1. Zr2TiZn (P42/mmc), on the lattice of Zr2TiAu: DFT (r2SCAN) intrinsic resistivity at 300 K 56.2 μΩ·cm
2. La$_2$Ba$_2$S$_3$OCl$_2$ (Pm): MACE-MPA-0 (machine-learned potential) lowest ω$_{opt}$(Γ) (< 0 if imaginary) -97.08 1/cm
3. CaAg$_3$Ga$_2$ (Cmmm): HSEsol+SOC mean density of states in a window of roughly ±0.2 eV centred on E$_F$ 0.251 states/eV per atom
4. ZrZnCoAl (F$\bar{4}$3m): HISS lowest ω$_{opt}$(Γ) (< 0 if imaginary) 135.7 1/cm